formula & symmetry & theory & density of states N(E) averaged over approximately E$_{F}$ ± 0.2 eV [states/eV per atom] & relative total energy (P4/nmm phase taken as zero) [meV atom⁻¹] \\
\hline
ZrHfCu & P4/mmm & DFT-PBEsol & 0.548 & -0.30 \\